Calculated properties

crystal & symmetry & system & method & remark & result \\
\hline
hexagonal Y6Ni2Li3CuAl6 & No. 174 & - & r2SCAN meta-GGA & - & density of states within about 0.4 eV of the Fermi energy 0.731 states/eV per atom \\
rhombohedral Sr6Ga5N & No. 167 & - & optB86b-vdW & - & density of states within about 0.4 eV of the Fermi energy 0.428 states/eV per atom \\
rhombohedral Ir3Te8 & - & selenium atom occupying a tellurium lattice site (4-fold site), on 1 of 32 sublattice sites & r2SCAN meta-GGA & - & density of states within about 0.4 eV of the Fermi energy 0.314 states/eV per atom \\
tetragonal CaTiIr2Ge & No. 119 & neutral titanium vacancy defect, 25 atoms per supercell & DFT (PBEsol) & - & density of states within about 0.4 eV of the Fermi energy 0.614 states/eV per atom \\
tetragonal Ba8Bi5Te & No. 82 & manganese atom occupying a bismuth lattice site (site 2 of 2), on 1 of 10 sublattice sites & r2SCAN meta-GGA & - & density of states within about 0.4 eV of the Fermi energy 0.221 states/eV per atom; near-EF spin polarization -28.35 %; cell spin magnetic moment 5.981 μ_B; largest local magnetic moment (spin contribution) 5.232 μ_B \\
rhombohedral ZrMoN2 & No. 148 & neutral molybdenum vacancy defect (site 1 of 2), 48 atoms per supercell & DFT (PBEsol) & - & density of states within about 0.4 eV of the Fermi energy 0.333 states/eV per atom \\
orthorhombic MgPt3 & No. 65 & - & optB88-vdW & - & density of states within about 0.4 eV of the Fermi energy 0.663 states/eV per atom \\
tetragonal Mg5Sc3 & No. 139 & neutral scandium vacancy defect (14-fold site), 32 atoms per supercell & r2SCAN meta-GGA & - & density of states within about 0.4 eV of the Fermi energy 0.787 states/eV per atom \\
TiRhSi & Pnma & - & r2SCAN meta-GGA & - & density of states within about 0.4 eV of the Fermi energy 0.693 states/eV per atom \\
tetragonal Ti12AgZn3 & No. 123 & gallium atom occupying a zinc lattice site (site 1 of 2), on 1 of 6 sublattice sites & BEEF-vdW & - & density of states within about 0.4 eV of the Fermi energy 1.330 states/eV per atom \\
Sr3Al2SnO9 & P-3m1 & Si substituting for Al, 25% Si & PBEsol+D3(BJ) & doubtful: the average over energy may be far from the value at the Fermi level itself, and can even change the other way & density of states within about 0.4 eV of the Fermi energy 0.473 states/eV per atom \\
Co2Ga3 & P-3m1 & Hg substituting for Ga (11-fold site), 5.56% Hg & HSE06 hybrid DFT & - & density of states within about 0.4 eV of the Fermi energy 0.546 states/eV per atom \\
rhombohedral La6ZrO12 & No. 148 & neutral interstitial copper atom, 38 atoms per supercell & r2SCAN meta-GGA & - & density of states within about 0.4 eV of the Fermi energy 0.245 states/eV per atom; near-EF spin polarization -14.40 %; cell spin magnetic moment 1 μ_B; largest local magnetic moment (spin contribution) 0.421 μ_B \\
triclinic Rh3Ga5 & No. 2 & - & mTASK & - & density of states within about 0.4 eV of the Fermi energy 0.239 states/eV per atom \\
Ba2Ir2BSn2 & C2/m & Ni substituting for Ir, 1 in 8 & HSE06 hybrid DFT & - & density of states within about 0.4 eV of the Fermi energy 0.337 states/eV per atom \\
Pb2AsI & R3m & neutral I vacancy, 28-atom cell & HSE06 hybrid DFT & - & density of states within about 0.4 eV of the Fermi energy 0.148 states/eV per atom \\